Computed values

| Formula | Space group | Case | Theory | Remark | Result |
|---|---|---|---|---|---|
| Ga4TaNb3O16 | C2 | - | DFT-HSE06 | - | mean Ta–neighbor distance (6 nearest neighbors) 1.994 Å; mean Nb–neighbor distance (6 nearest neighbors) 1.993 Å |
| CrRu4Ti3 | P4/mmm | V_Cr⁰ center, 32-atom supercell | DFT-r2SCAN | doubtful | total spin moment ms of the cell 5.201 μB |
| CsRbCd2Sb2 | P-3m1 | Sn substituting for Sb, 1 in 8 | DFT-r2SCAN | - | substitutional energy 1.26 eV |
| Bi3I2Nd2O8Sb | I4mm | - | DFT-HSE06 | - | max. atomic spin moment ms 2.829 μB |
| GeSi11 | R3 | As_Ge center, substitution level 1/4 | DFT-r2SCAN | - | unit-cell edge length a 6.665 Å; lattice parameter c 19.01 Å; average nearest-neighbor distance at the 4-coordinate dopant site 2.429 Å; relative change in mean atomic volume -0.117 % |
| NpSe | Fm-3m | (110) surface, 10.1 Å film | DFT (LDA) | doubtful: it includes the strain energy of another functional's geometry | surface energy σ 1.50 J/m2 |
| Ag2GaInY4 | R-3m | Ga_Y⁰ center (14-fold site), 32-atom simulation cell, with respect to the elemental phases | DFT (LDA) | doubtful: it includes the strain energy of another functional's geometry | defect formation energy 1.10 eV |
| NaYP2O7 | P21 | Li substituting for Na, 1 in 4 | DD-r2SCANH | - | calculated largest gap near EF 9.507 eV; calculated energy gap between occupied and unoccupied states 9.507 eV |
| Ge3IrSr | I4mm | - | DFT (LDA) | - | mean density of states in a window of roughly ±0.2 eV centred on EF 0.344 states/eV per atom |
| Fe2NiGa | I4/mmm | - | PBEsol+DMFT | - | largest long-lived d-shell local moment in the paramagnetic state 1.747 μB; maximum short-time (τ = 0) d-shell moment 2.304 μB |
| BiHInRb | R3m | V_H⁰ center, 32-atom supercell | DFT-PBEsol | doubtful: the moment doesn't fit the electron count, so bands are partly filled on this k-mesh | calculated energy gap between occupied and unoccupied states 0.000 eV |
| CGe3Si4 | Pmm2 | Sn_C center, substitution level 1/4 | PBE0-1/3 | - | calculated largest gap near EF 1.548 eV; calculated energy gap between occupied and unoccupied states 1.548 eV |
| barium oxide | P42/mnm | - | DFT-HSE06 | doubtful: two programs disagree under PBEsol | unit-cell edge length a 7.069 Å |
| C3Cr2Nb2Si | P3m1 | Mn_Cr center (site 2 of 4), Mn doping level: 8.33% | DFT-r2SCAN | - | mean density of states in a window of roughly ±0.4 eV centred on EF 0.413 states/eV per atom; spin polarization ratio near the Fermi energy 20.19 %; total spin moment ms of the cell 26.74 μB; max. atomic spin moment ms 3.013 μB |
| aluminum chloride | R-3 | 2D form, 2 monolayers | r2SCAN+D3(BJ) | - | effective mass of electrons 1.42 m_e |
| LaSi3Ta | P63/mmc | - | PET-OMAD-S (machine-learned potential) | - | lowest zone-center optical phonon frequency (negative if imaginary) 83.14 1/cm |